We ran GGA-PBEsol on NaLa2AgTe4 [P2/m] (remark: without LO-TO splitting) and found that its top optical phonon is 165 cm-1.
We ran GGA-PBEsol on Sr2MnTeO6 [I4/m] (remark: not the ground state) and found that its volume is 13 Å³/atom.
When RuCuAl2 [Cm] (at the lattice parameters of NiCuAl2) is calculated with optB86b-vdW, the density of states within about 0.2 eV of the Fermi level is 0.372 states/eV per atom and the mean Fermi velocity is 4.422 10⁵ m/s.
We ran GFN1-xTB (tight binding) on ordered Ge0.1Si0.9 [I-4] (remark: doubtful) and found that its mean electron mass is 0.37 m_e.
We ran HSE06 on Au2ZnSiS4 [Pmn21] (biaxially strained by -2.4% in the (001) plane) (remark: doubtful: two programs disagree under PBEsol) and found that its calculated band gap is 2.4 eV.
We ran r²SCAN+SOC on Tl2ThSnS4 [P2/m] and found that its mean electron mass is 0.35 m_e.
We ran LDA on Sr2MgN6C6O6 [R-3] and found that its calculated smallest direct gap is 4.226 eV.
We ran rev-vdW-DF2 on Ti4PAsBiSb [P2/m] and found that its density of states within about 0.2 eV of the Fermi level is 0.686 states/eV per atom.
We ran LDA on AgZn5 [P-62m] and found that its density of states within about 0.4 eV of the Fermi level is 0.170 states/eV per atom.
When Ti3VC2N2 [P4mm] is calculated with GGA-PBEsol, the bulk modulus is 294 GPa.
We ran r²SCAN+D3(BJ)-ATM on Mg3SSe2 [P3m1] and found that its volume is 25 Å³/atom.
We ran vdW-DF2 on CaY2S3O [Cm] (remark: without LO-TO splitting) and found that its top optical phonon is 400 cm-1.
When Ge5Si [P3m1] is calculated with PET-OMat-S (machine-learned potential), the volume is 23 Å³/atom.
When Hf2RuRh [Fm-3m] is calculated with GGA-PBEsol, the phonon-limited resistivity at 300 K is 21 μΩ cm.
We ran PBEsol+D3 on Mg3CdZn4Se8 [P3m1] and found that its hole mass (harmonic mean over directions) is 0.423 m_e.
We ran LDA on GeSc2SeTe3 [R3m] and found that its energy of formation is -1.0 eV/atom.